First-principles data

| Formula | Symmetry | Functional | L* | a* | CIELAB b* | C* |
|---|---|---|---|---|---|---|
| hexagonal Ca₂YNi₆Zn₉ intermetallic | P6/mmm | DFT-r2SCAN | 79 | 1 | 5 | 5 |